amorphous HfO2 with 6.7 OH per nm², reaction O-H* + Hf(MeCp)2Me(OMe) → O-Hf(MeCp)2Me* + MeOH (Hf(MeCp)2Me(OMe) = methoxo(methyl)bis(methylcyclopentadienyl)hafnium) at a full inhibitor layer of ethanol (bound by EtOH + OH* → C2H5O* + H2O; 5.9 per nm²), less one molecule per cell,, 1.19 nm² cell, gas at 10 Pa
functional: transition-state theory on optB88-vdW//r²SCAN+rVV10
remark: not checked against measurements; a spectator ligand has slipped on or left its metal; one patch of a glass that a learned potential made; with estimated vibrations
base-10 logarithm of the unimolecular rate constant from the adsorbed state in s⁻¹ at 250 °C: -16.5